Computed values

[rigid-ion Morse (force field)] MgZn₄O₅ (I4/mmm), +1.5% biaxial strain in the (100) plane, other dimensions held: E_strained − E_unstrained = 5.469 meV/atom, mean in-plane stress (negative in compression) = 6.139 GPa
[LDA] Ta₂Mo (Fmmm): density of states within about 0.2 eV of the Fermi energy = 0.903 states/eV per atom, average Fermi velocity = 5.846 10⁵ m/s
[r²SCAN] half-Heusler TiPdGe: directional harmonic mean hole mass ⟨1/mh*⟩⁻¹ = 0.769 m_0
[r²SCAN] Mg₂ZnCdSe₄ (Cm): formation enthalpy = -1.1 eV atom⁻¹
[OFR2] LaSiAl₃ (I4mm): density of states within about 0.2 eV of the Fermi energy = 0.408 states/eV per atom
[MS2] BaPtH4 (Immm) (remark: doubtful: it includes the strain energy of another functional's geometry): formation enthalpy = -0.6 eV atom⁻¹
[MACE-MPA-0 (machine-learned potential)] TlScF₆ (R3̄), at 20 GPa: lowest zone-center optical phonon frequency (negative if imaginary) = -59.03 cm-1
[SevenNet-l3i5 (machine-learned potential)] ZrTiCu (P4/mmm): volume per atom = 17 Å^3/atom
[HISS] Ti₆AuTe₂ (P6̄2m) (remark: doubtful: the average over energy may be far from the value at the Fermi level itself, and can even change the other way): density of states within about 0.2 eV of the Fermi energy = 0.243 states/eV per atom
[HSE06] RuIr₃ (Pmmm): density of states within about 0.2 eV of the Fermi energy = 0.675 states/eV per atom, average Fermi velocity = 6.667 10⁵ m/s
[LDA (VWN)] NiZn₂Si (I4/mmm), on the lattice of NiCu2Si: magnetic moment per atom = 0.0 Bohr magnetons per atom
[BLYP] La₂Cu₂Zn (Immm) (remark: doubtful: it includes the strain energy of another functional's geometry): formation enthalpy = -0.2 eV atom⁻¹
[r²SCAN] InGaAl₂N₄ (P4̄2m), +2.4% biaxial strain in the (110) plane: lowest zone-center optical phonon frequency (negative if imaginary) = 164.9 cm-1, isotropic average of the lattice thermal conductivity tensor at 300 K = 72.29 W m⁻¹ K⁻¹, κph(300 K) perpendicular to the c axis = 78.34 W m⁻¹ K⁻¹, lattice thermal conductivity κL along c at 300 K = 60.18 W m⁻¹ K⁻¹, κl,avg (300 K, no isotope scattering) = 73.47 W m⁻¹ K⁻¹
[PBEsol] MgYZn₄ (Immm): density of states within about 0.2 eV of the Fermi energy = 0.442 states/eV per atom, arithmetic mean of the Voigt and Reuss shear moduli = 36.35 GPa, isotropic Young's modulus in the Voigt–Reuss–Hill (VRH) scheme = 92.79 GPa, Poisson's ratio from the Hill-averaged bulk and shear moduli = 0.276, speed of sound (longitudinal, polycrystalline) = 4.528 km/s, polycrystalline shear wave velocity = 2.518 km/s
[r²SCAN] Ti3MoRu2 (Cmmm): lowest zone-center optical phonon frequency (negative if imaginary) = 144.0 cm-1
[PBEsol] Fr₂K₃I₂Br₃ (C2/m): polycrystalline shear wave velocity = 1.163 km/s, θD from elastic constants = 109.1 K